Simulation summary

According to r2SCAN, CoRh$_4$Al$_5$ in P4/m, tetragonal has a N(E) within ~0.2 eV of E$_F$ of 0.290 states/eV per atom.
According to HSE06, La$_2$OTe$_2$ in Ibam, orthorhombic has a theoretical E$_g$^dir of 1.262 eV.
At the r2SCAN level, ordered CuAl$_{0.5}$Ga$_{0.5}$I$_4$ in C2, monoclinic (remark: doubtful) shows an average electron effective mass of 1.02 m_e.
At the HSE06 level, La$_2$AuSi$_3$ in P$\bar{6}$m2, hexagonal (remark: doubtful: it includes the strain energy of another functional's geometry) shows an E$_f$ of -0.82 eV per atom.
According to SCAN+rVV10, Si$_3$Ge$_2$Sn in P3m1, trigonal (-0.8% uniaxial strain parallel to [0001]) (remark: doubtful: the gap is so narrow that the bands may be crossed or inverted) has a theoretical bandgap energy of 0.06 eV.
According to r2SCAN+D3(BJ), CaGaH$_5$ in P2$_1$, monoclinic has a theoretical E$_g$^dir of 3.460 eV.
At the SevenNet-l3i5 (machine-learned potential) level, Zr$_4$PdAg in Cmmm, orthorhombic shows a shear modulus (VRH average) of 24.19 GPa, a Young's modulus E in the Hill approximation of 67.19 GPa, a polycrystalline Poisson's ratio ν (Hill average) of 0.389, a longitudinal wave speed c$_L$ in a polycrystal of 4.184 km s⁻¹, a transverse elastic wave velocity in the polycrystal of 1.784 km s⁻¹ and a Debye temperature from elastic wave velocities of 217.3 K.
According to HSE06, ordered Sn$_{0.4}$Si$_{0.6}$ in C2/m, monoclinic has a theoretical E$_g$^dir of 0.804 eV.
At the r2SCAN+SOC level, Y2C in Cmcm shows an E$_f$ of -0.38 eV per atom.
At the r2SCAN level, BaMgCu$_2$P$_2$ in P$\bar{3}$m1, trigonal (biaxial ε$_∥$ = -0.5%, (11$\bar{2}$0) plane) shows a N(E) within ~0.2 eV of E$_F$ of 0.078 states/eV per atom, a strain energy of 0.462 meV per atom and an average in-plane stress (σ$_{xx}$ + σ$_{yy}$)/2 (tensile > 0) of -0.811 GPa.
According to AM05, CaCu2GaSi in I4mm has a N(E) within ~0.2 eV of E$_F$ of 0.401 states/eV per atom.
According to PET-OMAD-S+D3(BJ) (machine-learned potential), CuHg$_2$GaTe$_3$S in Cm, monoclinic (remark: without LO-TO splitting) has a top zone-centre optical mode of 307 cm^-1.
According to HSE03, ordered Mg$_{0.25}$Hg$_{0.25}$Zn$_{0.5}$Se in P3m1, trigonal has a theoretical E$_g$^dir of 1.138 eV and a directional harmonic mean hole mass ⟨1/m$_h$*⟩⁻¹ of 0.327 m_e.
According to r2SCAN, CdHgSeTe in R3m (+3% biaxial strain in the (0001) plane, other dimensions held) has a strain energy of 17.37 meV per atom and an average in-plane stress (σ$_{xx}$ + σ$_{yy}$)/2 (tensile > 0) of 2.687 GPa.
At the optB88-vdW level, HfPt$_2$Ga in P6$_3$/mmc, hexagonal shows an E$_f$ of -0.98 eV per atom.
At the SOGGA level, L12 Ni3Co in Pm-3m (remark: without LO-TO splitting) shows a top zone-centre optical mode of 297 cm^-1.
According to PET-OMat-S (machine-learned potential), alpha-copper indium selenide has a κ$_l$,avg (300 K) of 5.512 W/(m K), a κ$_L$ perpendicular to c at room temperature of 5.563 W/(m K), a c-axis κ$_{lat}$ at room temperature of 5.409 W/(m K) and an isotopically pure lattice thermal conductivity κ$_{pure}$ at room temperature, averaged over x, y and z of 5.538 W/(m K). When it is measured, the thermal conductivity is 3.7 W/(m K) (298 K), the thermal conductivity is 0.09 W/(cm K), or 9 W/(m K) (chalcopyrite) and the thermal conductivity is 3.7 W/(m K) (chalcopyrite, 300 K).
At the r2SCAN level, Sr$_2$IrRuFe$_2$Pb$_4$ in C222, orthorhombic (remark: doubtful; without LO-TO splitting) shows a top zone-centre optical mode of 194 cm^-1.
According to PBEsol, VCr$_2$ in I4/mmm, tetragonal has a N(E) within ~0.2 eV of E$_F$ of 0.495 states/eV per atom and an average v$_F$ of 5.653 10⁵ m/s.
At the PBEsol level, ordered Mg$_{0.25}$Zn$_{0.75}$Te in P$\bar{4}$m2, tetragonal (remark: without LO-TO splitting) shows a top zone-centre optical mode of 291 cm^-1.
At the r2SCAN level, LaCoH$_6$ in R$\bar{3}$m, rhombohedral (biaxial ε$_∥$ = -1%, (0001) plane) shows a frequency of the lowest Γ-point optical mode (negative values denote imaginary frequencies) of 104.0 cm^-1, a direction-averaged optical dielectric constant of 6.520, a n$_∞$ (orientational average) of 2.554 and an extraordinary minus ordinary refractive index of 0.052.
At the r2SCAN level, InGaSb2 in P-4m2 (+3.6% shear strain between [110] and [001]) shows a strain energy of 4.302 meV per atom and a τ of 1.199 GPa.
According to GFN1-xTB (tight binding), Ga$_4$N$_3$P in P3m1, trigonal (remark: without LO-TO splitting) has a top zone-centre optical mode of 464 cm^-1.
At the r2SCAN level, RbBa$_2$AgBr$_6$ in R3, rhombohedral (remark: doubtful) shows a directional harmonic mean hole mass ⟨1/m$_h$*⟩⁻¹ of 5.456 m_e.